First-principles data

Compound & Space group & System & Theory & Remark & Result \\
\hline
inverse perovskite La$_{3}$InN & - & r2SCAN-optimized geometry & PBEsol + Boltzmann transport with a constant relaxation time & the same calculation in r2SCAN missed its lab check on Hall coefficients for a constant mean free path; without dispersion, so weakly bound layers or chains may lie too far apart & weak-field ordinary Hall coefficient at 295 K -0.029 ×10⁻¹⁰ m³/C \\
NaZn$_{4}$Sb$_{3}$ & P6$_{3}$/mmc & r2SCAN-optimized geometry & HSE06 + Boltzmann transport with a constant mean free path & the same calculation in r2SCAN missed its lab check; its Fermi surface is small, so slight doping could change this greatly; it has a gap, or nearly one, in some functional, so may be no metal; the mean Hall coefficient's sign depends on the scattering that is assumed; may not be converged; so anisotropic that a polycrystal's value can lie far from the mean & weak-field ordinary Hall coefficient at 295 K with the magnetic field along the a axis 335 ×10⁻¹⁰ m³/C; ordinary Hall coefficient R$_{0}$ in the low-field limit (T = 295 K, H ∥ c, negative for electrons) -589 ×10⁻¹⁰ m³/C; ordinary ⟨R$_{H}$⟩ (295 K, B → 0, orientation average) 26.7 ×10⁻¹⁰ m³/C \\
ZrTiTe4 & P2/m & r2SCAN structure, axes b < c < a & r2SCAN + Boltzmann transport with a constant relaxation time & this method missed its lab check on Hall coefficients for a constant mean free path; without dispersion, so weakly bound layers or chains may lie too far apart; so anisotropic that a polycrystal's value can lie far from the mean & ordinary ⟨R$_{H}$⟩ (295 K, B → 0, orientation average) -2.97 ×10⁻¹⁰ m³/C \\
Li$_{2}$IrGa & F$\bar{4}$3m & r2SCAN-optimized geometry & r2SCAN + Boltzmann transport with a constant relaxation time & this method missed its lab check on Hall coefficients for a constant mean free path; the mean Hall coefficient's sign depends on the scattering that is assumed & weak-field ordinary Hall coefficient at 295 K 0.242 ×10⁻¹⁰ m³/C \\
LaRhIn$_{2}$ & Cmcm & r²SCAN geometry, a < c < b setting & r2SCAN + Boltzmann transport with a constant relaxation time & this method missed its lab check on Hall coefficients for a constant mean free path & weak-field ordinary Hall coefficient at 295 K with the magnetic field along the a axis -0.992 ×10⁻¹⁰ m³/C; ordinary Hall coefficient R$_{0}$ at 295 K in a weak field parallel to b (negative for electron-like carriers) 7.53 ×10⁻¹⁰ m³/C; ordinary Hall coefficient R$_{0}$ in the low-field limit (T = 295 K, H ∥ c, negative for electrons) 1.79 ×10⁻¹⁰ m³/C; ordinary ⟨R$_{H}$⟩ (295 K, B → 0, orientation average) 2.78 ×10⁻¹⁰ m³/C \\
SrAu$_{3}$Al$_{2}$ & Pnma & crystal structure from r²SCAN, cell edges b, c, a in order of increasing length & r2SCAN + Boltzmann transport with a constant relaxation time & this method missed its lab check on Hall coefficients for a constant mean free path; a component's sign depends on the scattering that is assumed & weak-field ordinary Hall coefficient at 295 K with the magnetic field along the a axis 1.89 ×10⁻¹⁰ m³/C; ordinary Hall coefficient R$_{0}$ at 295 K in a weak field parallel to b (negative for electron-like carriers) -5.09 ×10⁻¹⁰ m³/C; ordinary Hall coefficient R$_{0}$ in the low-field limit (T = 295 K, H ∥ c, negative for electrons) -3.29 ×10⁻¹⁰ m³/C; ordinary ⟨R$_{H}$⟩ (295 K, B → 0, orientation average) -2.16 ×10⁻¹⁰ m³/C \\
A15 Mo$_{3}$Pt & - & r2SCAN-optimized geometry & LAK + Boltzmann transport with a constant mean free path & the same calculation in r2SCAN missed its lab check; the lattice has imaginary phonons at 295 K in one or more functionals & weak-field ordinary Hall coefficient at 295 K -0.344 ×10⁻¹⁰ m³/C \\
titanium diantimonide (TiSb$_{2}$) & I4/mcm & r2SCAN-optimized geometry & PBEsol + Boltzmann transport with a constant relaxation time & the same calculation in r2SCAN missed its lab check on Hall coefficients for a constant mean free path & weak-field ordinary Hall coefficient at 295 K with the magnetic field along the a axis -52.6 ×10⁻¹⁰ m³/C; ordinary Hall coefficient R$_{0}$ in the low-field limit (T = 295 K, H ∥ c, negative for electrons) 40.8 ×10⁻¹⁰ m³/C; ordinary ⟨R$_{H}$⟩ (295 K, B → 0, orientation average) -21.5 ×10⁻¹⁰ m³/C \\
YNiGe & Pnma & at the r2SCAN equilibrium geometry, lattice constants ordered b < a < c & PBEsol + Boltzmann transport with a constant relaxation time & the same calculation in r2SCAN missed its lab check on Hall coefficients for a constant mean free path & weak-field ordinary Hall coefficient at 295 K with the magnetic field along the a axis 6.29 ×10⁻¹⁰ m³/C; ordinary Hall coefficient R$_{0}$ at 295 K in a weak field parallel to b (negative for electron-like carriers) 0.418 ×10⁻¹⁰ m³/C; ordinary Hall coefficient R$_{0}$ in the low-field limit (T = 295 K, H ∥ c, negative for electrons) 3.32 ×10⁻¹⁰ m³/C; ordinary ⟨R$_{H}$⟩ (295 K, B → 0, orientation average) 3.34 ×10⁻¹⁰ m³/C \\
OsSi & Pm-3m & r2SCAN structure & PBEsol + Boltzmann transport with a constant mean free path & the same calculation in r2SCAN missed its lab check; the mean Hall coefficient's sign depends on the scattering that is assumed & weak-field ordinary Hall coefficient at 295 K -1.97 ×10⁻¹⁰ m³/C \\
CaMo6S8 & R-3 & r2SCAN structure & PBEsol + Boltzmann transport with a constant relaxation time & the same calculation in r2SCAN missed its lab check on Hall coefficients for a constant mean free path & weak-field ordinary Hall coefficient at 295 K with the magnetic field along the a axis 3.97 ×10⁻¹⁰ m³/C; ordinary Hall coefficient R$_{0}$ in the low-field limit (T = 295 K, H ∥ c, negative for electrons) 3.29 ×10⁻¹⁰ m³/C; ordinary ⟨R$_{H}$⟩ (295 K, B → 0, orientation average) 3.74 ×10⁻¹⁰ m³/C \\
TaBe3 & R-3m & r2SCAN structure & r2SCAN + SOC + Boltzmann transport with a constant mean free path & the same calculation in r2SCAN missed its lab check; the mean Hall coefficient's sign depends on the scattering that is assumed & weak-field ordinary Hall coefficient at 295 K with the magnetic field along the a axis -1.04 ×10⁻¹⁰ m³/C; ordinary Hall coefficient R$_{0}$ in the low-field limit (T = 295 K, H ∥ c, negative for electrons) -2.21 ×10⁻¹⁰ m³/C; ordinary ⟨R$_{H}$⟩ (295 K, B → 0, orientation average) -1.43 ×10⁻¹⁰ m³/C \\